Simulation summary

Compound	Symmetry	System	Functional	E_form [eV]
fergusonite LaNbO4	C2/c	neutral O vacancy, O-rich	r2SCAN meta-GGA	6.1
LaCuO3	R-3c	neutral O vacancy, O-rich	r2SCAN meta-GGA	1.5
BaTa2V2O11	R-3m	neutral missing oxygen atom, O-rich	r2SCAN meta-GGA	4.8
Al3BAs4O16	I-4	neutral missing oxygen atom, O-rich	r2SCAN meta-GGA	2.9
BaFeO3	R3m	neutral missing oxygen atom, O-rich	r2SCAN meta-GGA	1.8
Sr2MnFeO6	Fm-3m	neutral missing oxygen atom, O-rich	r2SCAN meta-GGA	1.0
MgGa2O4	R3m	neutral missing oxygen atom, O-rich	r2SCAN meta-GGA	5.3
CrVO5	Cm	neutral missing oxygen atom, O-rich	r²SCAN+U	1.2